At the r2SCAN level, ZrOsAs in F-43m shows a magnetization M of 0.00 Bohr magnetons per atom.

At the r2SCAN level, the (110) surface of Rh2WO6 in P42/mnm shows a WF of 5.88 eV.

As measured, Fe2O3 (R-3c) has a mean surface energy of 1.357 J/m². According to r2SCAN+U, the (211) surface of Rh2O3(II)-type ferric oxide has a surface energy σ of 1.27 J/m^2.

According to PBEsol, the (201) surface of V3Si2 in P4/mbm has a surface energy σ of 2.40 J/m^2.

At the r2SCAN level, a neutral N vacancy in ditungsten trinitride (W2N3) in Cm (N-rich regime) shows a defect formation enthalpy ΔHf of 2.67 eV.

At the r2SCAN level, the (10-10) surface of TiP-type zirconium monophosphide shows a surface energy σ of 1.37 J/m^2.

At the r2SCAN level, the (111) surface of La2ZnO4 in Cmce shows a surface energy σ of 0.92 J/m^2.

At the r2SCAN+rVV10 level, the (110) surface of Ir4Si5 in P21/m shows a WF of 4.86 eV.

At the r2SCAN+rVV10 level, Pt2InSe3 in P-3m1 shows a volume per atom of 21.1 Å³/atom.

At the r2SCAN level, Cs2Pt(IO3)6 in R-3 shows a volume per atom of 17.1 Å³/atom.

According to r2SCAN, the (102) surface of ScGa15Al16As32 in I-42m has a surface energy σ of 0.98 J/m^2.

At the r2SCANh level, Bi8SnSi7O28 in Cm shows a computed band gap with SOC of 2.80 eV, a theoretical density of 6.53 g/cc and a decomposition energy ΔEd (compound minus competing phases) of 93 meV atom⁻¹.

According to r2SCAN+rVV10, Ti3RuO8 in Immm has a highest magnetic moment on any atom of 1.08 Bohr magnetons, a volume magnetization μ0M of 0.00 T and a ferromagnetic stabilization energy relative to the lowest competing magnetic order of -28 meV per magnetic atom.

According to r2SCAN, the (0001) surface of TlZrTe2 in P-3m1 has an adsorption energy of intact H2O (r²SCAN) of -0.34 eV.

At the r2SCAN level, Zn4V2O9 in P21 shows a theoretical density of 4.67 g/cc, a decomposition energy ΔEd (compound minus competing phases) of 8 meV atom⁻¹ and a cohesive energy Ec of 4.79 eV/atom.

At the HSE06 level, PbPtS in P213 shows a computed E_gap of 0.40 eV.

According to a hydrogen-like model (on r2SCAN+rVV10's band mass), interstitial Li in Sn3S4 in C2/m (remark: a hydrogen-like estimate) has an EC − ED of 0.00 eV and an ionization energy of the deepest defect level, measured from the nearer band edge of 0.00 eV.

According to r2SCAN+rVV10, Sb2O2Se in I4/mmm has a volume per atom of 16.7 Å³/atom.

According to PBEsol, half-Heusler ZrRuSb has a magnetization M of 0.00 Bohr magnetons per atom.

According to r2SCAN, Nb2Se9 in P-1 has an electronic dielectric permittivity εel (r2SCAN meta-GGA) of 8.49.

In the lab, GeP (tetragonal high-pressure phase (distorted NaCl), quenched, I4mm) shows a density of 4.9 g/cm³ (X-ray density). At the r2SCAN level, germanium phosphide (GeP) in P63/mmc shows a theoretical density of 3.72 g/cc, a decomposition energy ΔEd (compound minus competing phases) of 6 meV atom⁻¹ and a cohesive energy Ec of 3.65 eV/atom.

At the HSE06 level, Pb8Sn7WTe16 in Cm shows a computed E_gap of 0.00 eV.

According to r2SCAN, a neutral O vacancy in KAgO in I4/mmm has a ΔM_tot per vacancy of 0.00 Bohr magnetons.

At the r2SCAN level, Tc3Si in Immm shows a volume per atom of 13.5 Å³/atom.

According to r2SCAN+U, Co3Al2Si3O12 in Ia-3d has a theoretical density of 4.48 g/cc and a decomposition energy ΔEd (compound minus competing phases) of 13 meV atom⁻¹.

At the r2SCAN+rVV10 level, rhombohedral germanium telluride shows a magnetization M of 0.00 Bohr magnetons per atom.

According to r2SCAN, VCo4Ga3 in I4/mmm (remark: the magnetic order is undecided) has a magnetization M of 0.00 Bohr magnetons per atom.

At the r2SCAN level, the (100) surface of Na7Sr8Mn8FeH48 in P1 shows a surface energy σ of 0.39 J/m^2.

According to r2SCAN, the (01-12) surface of Sc3SiTe2 in P-3m1 (remark: on (01−12), with the saddle 0.04 eV below the gas) has an energy barrier for dissociating gaseous NH3 on the surface (r²SCAN) of 0.00 eV.

According to r2SCAN, the (010) surface of Ca5Al2Si3O14 in C2/c has a surface energy σ of 1.28 J/m^2.

At the r2SCAN level, manganese gallium nitride (Mn3GaN) in Pm-3m shows a ΔEf of -0.41 eV/atom.

At the r2SCAN+rVV10 level, DyMg2Cr3S8 in R-3m (remark: 4f levels left out) shows a computed E_gap of 1.70 eV.